DFT results

Task: estimate the r²SCAN result for LaScB12 (P4/mmm) (remark: metallic, and in good metals electrons carry most of the heat).
Answer: bulk-to-shear modulus ratio 2.10, longitudinal wave speed cL 8.72 km s⁻¹, transverse elastic wave velocity vt 4.71 km s⁻¹, Debye velocity 5.25 km s⁻¹, θ_Debye 728 K and κL,min 2.2 W/m·K

Q: What does r2SCAN+U give for CuFeAsO6 (C2/c)?
A: The hole eff. mass (10° from [10−1]) is 1.7 m_0, the b-axis hole effective mass is 2.0 m_0 and the hole eff. mass (23° from [101]) is 6.1 m_0.

Task: estimate the r²SCAN result for LaCuGe (P-6m2).
Answer: minimum Cu–Ge interatomic distance 2.45 Å and minimum La–Cu interatomic distance 3.24 Å

Task: estimate the r2SCAN+SOC result for SrVHTeO6 (P21/c).
Answer: SOC-induced valence-band spin splitting 0.00 meV, valence-band linear Rashba/Dresselhaus spin-splitting coefficient 0.00 eV Å, spin splitting of the conduction band 0.00 meV and spin-splitting coefficient α for conduction electrons 0.00 eV Å

Q: What does r²SCAN give for K3LiPu2O6 (C2/m)?
A: The net magnetic moment μ is 0.00 μ_B/atom.

Task: estimate the r²SCAN result for Sr3AgF7 (Cmcm).
Answer: average electron effective mass 0.70 m_0

Q: What does r²SCAN give for Hf2Zr2C3 (C2/m)?
A: The imaginary part of the interband dielectric function at 0.5 eV is 23, the imaginary part of the interband dielectric function at 0.75 eV is 14, the imaginary part of the interband dielectric function at 1 eV is 16, the imaginary part of the interband dielectric function at 1.25 eV is 19, the imaginary part of the interband dielectric function at 1.5 eV is 18 and the imaginary part of the interband dielectric function at 2 eV is 12.

Q: What does r2SCAN shifted to the HSE06 gap give for Ba4HfTi3O12 (I4mm)?
A: The long-wavelength index of refraction is 2.19, the ion-clamped dielectric constant is 4.78, the refractive index n (λ = 589 nm) is 2.26, the birefringence in the long-wavelength limit is 0.027, the refractive-index anisotropy at 589 nm is 0.039 and the Vd is 23.